DFT results

RPBE on r2SCAN geometries gives the recoil ejection of O from the surface of clean monoclinic HfO2(-111) surface (kick along the outward normal to the O atom, which has 4 O-Hf bonds to the surface and lies 1.94 Å below the highest atom, 1.31 nm² cell at 0 K) (remark: not checked against measurements) an unrelaxed removal energy of neutral O (all atoms fixed) of 8.63 eV.
rev-vdW-DF2 gives the band of the O-H stretch of hydrogen-bonded OH bonded to Hf and Si (one mode per cell) at the reacting site before the step O-HfCl3* + iPrOH → O-HfCl2(OiPr)* + HCl (earlier: HfCl4 binds at O-H and loses Cl as HCl) on α-cristobalite SiO2(101) with 4.9 single silanols per nm² (1.6 nm² cell) a mean internuclear distance r of the bonds taking part in the stretch of 0.990 angstrom.